{"formula": "Ga2O3 in the amorphous phase", "case": "Ga atom (neighbours O at 1.81, 1.83, 1.85 and 1.86 Å; nearest metal Ga at 3.02 Å; 4.39 Å from the defect) at an O vacancy (charge +1; the missing O was bonded to 3 Ga; nearest metals Ga at 1.7 Å, Ga at 2.0 Å, Ga at 2.3 Å, Ga at 3.1 Å and Ga at 3.6 Å)", "xc": "r2SCAN", "remark": "not checked against measurements; a learned potential made the glass; this method's Ga and In couplings were 30 to 70% too small in two measured radicals; the isotropic part lacks core polarization; this form is never the stable one in HSE06", "Fermi contact term of the ⁶⁹Ga nucleus [MHz]": 62.2, "gallium-69 principal hyperfine value of least magnitude [MHz]": 59.0, "⁶⁹Ga hyperfine principal value (intermediate in magnitude) [MHz]": 59.9, "⁶⁹Ga hyperfine principal value (largest in magnitude) [MHz]": 67.9}